Calculated properties

[GGA-PBE] lutetium gallium sulfide Lu4GaS8 (#216): magnetic moment = 0.0 μB per atom
[r²SCAN+rVV10] thallium manganese oxide Tl2MnO4 (#70): magnetic moment = 0.1 μB per atom
[r²SCAN] Ba3Si4B4O17 (#15): magnetic moment = 0.0 μB per atom
[GGA-PBE] LiBa(BF4)F2 (#4): magnetic moment = 0.0 μB per atom
[r²SCAN+rVV10] copper zinc titanium selenide Cu2ZnTiSe4 (#82): magnetic moment = 0.0 μB per atom
[r²SCAN+rVV10] AuI2 (P21/c): magnetic moment = 0.0 μB per atom
[r²SCAN+rVV10] potassium europium indium selenide KEu2InSe4 (#65) (remark: the magnetic order is undecided): magnetic moment = 1.7 μB per atom
[HSEsol] antifluorite potassium sulfide: magnetic moment = 0.0 μB per atom